Task: estimate the HSE06 result for α-SrCN2 in Pnma.
Answer: calculated least direct gap 5.48 eV

Q: What does r2SCAN give for Li4BaP2 in R-3m?
A: The energy of formation is -0.94 eV/atom.

Q: What does r2SCAN give for 1T-TaSe2?
A: The density is 8.07 g/cm³, the energy above competing phases is 34 meV/atom, the cohesive energy is 5.25 eV/atom and the states at Fermi level is 0.56 per eV per atom.
Experimentally, TaSe2 (P-3m1) has a density of 8.569 g/cm³ (1T).

Q: What does r2SCAN give for Th2SiP in R-3m, #166?
A: The ratio of the second-greatest to the greatest of the three principal plasma energies is 0.92.

Q: What does r2SCAN, of the electrons alone, at long wavelengths give for MgCs2SiO4 in I-4, #82?
A: The refractive index is 1.720 and the birefringence is 0.001.

Q: What does G₀W₀@r2SCAN give for defect chalcopyrite Ga2CdSe4?
A: The calculated excess of the least direct gap over the band gap by G0W0, before the exciton is 0.00 eV.

Task: estimate the HSE06+D3 result for InSeBr in Pmmn, #59.
Answer: calculated band gap 1.83 eV

Q: What does r2SCAN+rVV10 give for Rb2LiRhBr6 in P-3m1?
A: The energy of formation is -1.40 eV/atom.